Computed values

* (001) orthorhombic Ti3Sn surface, 4.7 Å thick film: GGA-PBE mean nearest-neighbor separation 2.745 Å, vertical distance between the film's topmost and bottommost nuclei 3.022 Å, separation of the closest pair of atoms 2.681 Å
* (100) CaLaAlO4 surface in I4mm, 5.6 Å thick film: r2SCAN meta-GGA mean nearest-neighbor separation 2.012 Å, vertical distance between the film's topmost and bottommost nuclei 3.986 Å, separation of the closest pair of atoms 1.791 Å
* (110) Ru2ZnGe surface in P4/mmm, 4.2 Å thick film: r2SCAN meta-GGA mean nearest-neighbor separation 2.582 Å, vertical distance between the film's topmost and bottommost nuclei 2.633 Å, separation of the closest pair of atoms 2.572 Å
* (001) ZnSn2O5 surface in Cmcm, 10.3 Å thick film: GGA-PBEsol mean nearest-neighbor separation 1.990 Å, vertical distance between the film's topmost and bottommost nuclei 8.645 Å, separation of the closest pair of atoms 1.890 Å
* VAsO5 in Pmn21, sheet, thickness 1 layer: PBE+D3(BJ) mean nearest-neighbor separation 1.713 Å, thickness d from the bottommost to the topmost atom 5.790 Å, lattice parameter a 3.710 Å, b-axis length 10.06 Å
* (110) AlAs surface, 8.0 Å thick film: r2SCAN meta-GGA mean nearest-neighbor separation 2.429 Å, vertical distance between the film's topmost and bottommost nuclei 6.477 Å, separation of the closest pair of atoms 2.419 Å
* (010) TaNbCS surface in Imm2, 7.9 Å thick film: GGA-PBEsol mean nearest-neighbor separation 2.251 Å, vertical distance between the film's topmost and bottommost nuclei 6.459 Å, separation of the closest pair of atoms 2.093 Å
* (010) ordered Ge2.5Si1.5C surface in Cm, 7.3 Å thick film: GGA-PBE mean nearest-neighbor separation 2.118 Å, vertical distance between the film's topmost and bottommost nuclei 7.154 Å, separation of the closest pair of atoms 1.829 Å
* (0001) WCoAl surface in P3112, 10.7 Å thick film: DFT-LDA mean nearest-neighbor separation 2.480 Å, vertical distance between the film's topmost and bottommost nuclei 9.294 Å, separation of the closest pair of atoms 2.392 Å
* (010) ScGaAlN3 surface in Imm2, 6.6 Å thick film: GGA-PBE mean nearest-neighbor separation 2.088 Å, vertical distance between the film's topmost and bottommost nuclei 4.448 Å, separation of the closest pair of atoms 2.042 Å
* ZrTiO4, (100) film, about 8 Å thick, with S for the outermost O: GGA-PBE mean nearest-neighbor separation 1.959 Å, thickness d from the bottommost to the topmost atom 8.748 Å, distance from a substituted site to the nearest host atom in the film 2.464 Å
* (010) monoclinic NbTe2 surface, 5.4 Å thick film: GGA-PBEsol mean nearest-neighbor separation 2.677 Å, vertical distance between the film's topmost and bottommost nuclei 4.156 Å, separation of the closest pair of atoms 2.564 Å
* TaW2Mo2 in I4/mmm, (110) surface, 4.5 Å film: GGA-PBE mean nearest-neighbor separation 2.578 Å, vertical distance between the film's topmost and bottommost nuclei 2.230 Å, separation of the closest pair of atoms 2.545 Å
* PdSn4 in Ccce, (001) surface, 12.8 Å film: GGA-PBEsol mean nearest-neighbor separation 2.697 Å, vertical distance between the film's topmost and bottommost nuclei 11.53 Å, separation of the closest pair of atoms 2.633 Å
* (11-20) SnGeSeTe surface in R3m, 14.9 Å thick film: GGA-PBE mean nearest-neighbor separation 2.743 Å, vertical distance between the film's topmost and bottommost nuclei 12.80 Å, separation of the closest pair of atoms 2.674 Å
* (110) PdNiGeSi surface in Pmm2, 4.6 Å thick film: GGA-PBEsol mean nearest-neighbor separation 2.417 Å, vertical distance between the film's topmost and bottommost nuclei 2.594 Å, separation of the closest pair of atoms 2.365 Å
* (11-20) HfMoN2 surface in P-6m2, 7.3 Å thick film: GGA-PBE mean nearest-neighbor separation 2.053 Å, vertical distance between the film's topmost and bottommost nuclei 6.125 Å, separation of the closest pair of atoms 2.014 Å
* Li4AgCl5 in I4/mmm, (100) surface, 5.6 Å film: GGA-PBE mean nearest-neighbor separation 2.532 Å, vertical distance between the film's topmost and bottommost nuclei 3.924 Å, separation of the closest pair of atoms 2.432 Å
* PdNb2Se5S, sheet: GGA-PBE mean nearest-neighbor separation 2.517 Å, thickness d from the bottommost to the topmost atom 3.930 Å, lattice parameter a 3.371 Å, b-axis length 18.83 Å, average distance from S to its 3 nearest neighbors 2.538 Å, average distance from Se to its 3 nearest neighbors 2.599 Å
* HgCdSeTe in R3m, (11-20) surface, 4.6 Å film: GGA-PBE mean nearest-neighbor separation 2.663 Å, vertical distance between the film's topmost and bottommost nuclei 3.017 Å, separation of the closest pair of atoms 2.600 Å
* (001) fcc In surface, 14.4 Å thick film: GGA-PBE mean nearest-neighbor separation 3.337 Å, vertical distance between the film's topmost and bottommost nuclei 11.78 Å, separation of the closest pair of atoms 3.335 Å
* (001) rocksalt ScSe surface, 13.5 Å thick film: GGA-PBEsol mean nearest-neighbor separation 2.648 Å, vertical distance between the film's topmost and bottommost nuclei 11.34 Å, separation of the closest pair of atoms 2.565 Å
* ZrSi2, (001) film, about 9 Å thick, with Ta for the outermost Zr: GGA-PBE mean nearest-neighbor separation 2.533 Å, thickness d from the bottommost to the topmost atom 7.691 Å, distance from a substituted site to the nearest host atom in the film 2.563 Å
* BaMgGe, (100) film, approx. thickness 12 Å, In instead of the outermost Mg: GGA-PBEsol mean nearest-neighbor separation 2.998 Å, thickness d from the bottommost to the topmost atom 9.626 Å, distance from a substituted site to the nearest host atom in the film 2.783 Å